Computed values

At the optPBE-vdW level, Nb substituting for Ge in L12 Ni3Ge [Pm-3m] (1 in 8) (remark: doubtful: it includes the strain energy of another functional's geometry) shows an energy of substitution of -0.1 eV.

According to r2SCAN+SOC, a (110)-oriented surface of AuPtCa<sub>2</sub> [P4/mmm, no. 123] (5.0 Å thick) has an E<sub>surf</sub> of 0.7 J/m².

According to DFT-r2SCAN, neutral interstitial hydrogen (H<sub>i</sub>) in AuCu3-type Al<sub>3</sub>U (32-atom host supercell) has a near-Fermi-level density of states (DOS, window half-width ≈ 0.4 eV) of 0.602 states/eV per atom, a net μ<sub>spin</sub> per cell of 0.000 μB and a maximum site-projected spin moment of 2.423 μB.

At the DFT-r2SCAN level, the (010) surface of TaNb2Mo3 [Cmmm] (9.2 Å film) shows a mean nearest-neighbour (NN) spacing of 2.720 Å, a height difference between the highest and lowest nuclei in the film of 6.980 Å and a shortest interatomic distance of 2.669 Å.

At the B1WC level, a neutral P interstitial in In3P2Sb [P3m1] (48-atom cell) shows a calculated HOMO-LUMO energy gap ΔE<sub>HL</sub> of 0.000 eV.

According to HSE06+D3, a two-dimensional (2D) nanosheet of Ga<sub>2</sub>In<sub>2</sub>Se<sub>3</sub>Te [Pm, no. 6] (thickness 1 layer) has a calculated band-gap energy of 2.2 eV.

At the r2SCAN+rVV10+SOC level, W<sub>3</sub>Ta<sub>3</sub>S<sub>6</sub>SbTe<sub>5</sub> [Cm, no. 8] (two widely spaced dopants) (remark: doubtful: it includes the strain energy of another functional's geometry) shows an energy change ΔE on forming the pair from isolated defects of -0.124 eV.

At the r2SCAN+D3(BJ) level, ZrNi2Te3 [P21/m] shows a calculated band-gap energy of 0.0 eV.

At the DFT-r2SCAN level, a neutral vacant arsenic site (Va<sub>As</sub>) in Ca<sub>2</sub>AsH [Cmcm, no. 63] (32-atom host supercell) shows an average outward relaxation of the first-neighbor shell around the defect of -0.020 Å and a maximum change in position of a host atom of 0.186 Å.

According to DFT-r2SCAN, a (100)-oriented surface of ZnNi<sub>2</sub>SrF<sub>8</sub> [Cmmm, no. 65] (10.2 Å thick) has an E<sub>surf</sub> of 0.7 J/m².

According to vdW-DF-cx, a neutral vacant tellurium site (Va<sub>Te</sub>) in ordered MoSe<sub>1.5</sub>Te<sub>0.5</sub> [R3m, no. 160] (24-atom host supercell) has a calculated HOMO-LUMO energy gap ΔE<sub>HL</sub> of 0.192 eV.

At the DFT (LDA) level, a two-dimensional (2D) nanosheet of HfSeTe [C2/m, no. 12] (3-layer slab) shows a workfunction of 5.1 eV.

According to optB88-vdW, Ge4Si11C [Pm] has a near-Fermi-level density of states (DOS, window half-width ≈ 0.4 eV) of 0.069 states/eV per atom.

At the PBEsol+U level, a neutral vacant oxygen site (Va<sub>O</sub>) (next to 1 Cr and 2 Pd) in a sheet of Pd<sub>2</sub>CrO<sub>6</sub> (27-atom host supercell) (remark: doubtful: the run may have ended in a false, metastable or unconverged electronic or spin state) shows a valence band maximum below the vacuum level of 7.4 eV.

According to PET-OMat-S+D3(BJ) (machine-learned potential), Ge6As4SbP [Cm] has an incompressibility of 37 GPa.

According to HSE12, a neutral K-on-Rb antisite in RbKCd2As2 [P-3m1] (24-atom cell) has a calculated largest gap near E<sub>F</sub> of 0.720 eV and a calculated HOMO-LUMO energy gap ΔE<sub>HL</sub> of 0.720 eV.

According to PBEsol+SOC, a neutral Mg vacancy (site 2 of 2) in Mg2AlBiO6 [R3] (40-atom cell) has a net μ<sub>spin</sub> per cell of 2 μB, a maximum site-projected spin moment of 0.293 μB and a max. abs. orbital moment on a single atom of 0.003 μB.

According to DFT-r2SCAN, a (001)-oriented surface of InRuO<sub>4</sub> [P2/c, no. 13] (5.2 Å thick) (remark: not the ground state) has an E<sub>surf</sub> of 1.4 J/m².

At the DFT-PBEsol level, a (111)-oriented surface of Cu3Au-type Pt<sub>3</sub>Cr (8.9 Å thick) (remark: doubtful) shows a near-Fermi-level density of states (DOS, window half-width ≈ 0.2 eV) of 1.453 states/eV per atom.

According to DFT-HSE06, the (010) surface of NbVSb4 [Cm] (5.4 Å film) has a calculated band-gap energy of 0.0 eV.

According to DFT-r2SCAN, a neutral vacant nitrogen site (Va<sub>N</sub>) in Hf<sub>4</sub>BN<sub>3</sub> [Pm-3m, no. 221] (32-atom host supercell) has an average outward relaxation of the first-neighbor shell around the defect of 0.068 Å and a maximum change in position of a host atom of 0.080 Å.

At the DFT-PBEsol level, a (110)-oriented surface of Cr<sub>2</sub>ScTe<sub>4</sub> [C2/m, no. 12] (11.3 Å thick) shows a workfunction of 4.6 eV.

According to DFT-HSE06, Ga<sub>2</sub>La<sub>2</sub>Te<sub>2</sub>SeS [Pm, no. 6] (remark: doubtful: it includes the strain energy of another functional's geometry) has an energy relative to the composition-weighted average of LaGaTeSe and LaGaTeS in their Pm forms of 3.947 meV atom⁻¹.

At the DFT-r2SCAN level, gallium on the silicon site (Ga<sub>Si</sub>) in PdRuYSi<sub>2</sub> [I-4m2, no. 119] (1 out of 10) shows a near-Fermi-level density of states (DOS, window half-width ≈ 0.4 eV) of 0.416 states/eV per atom.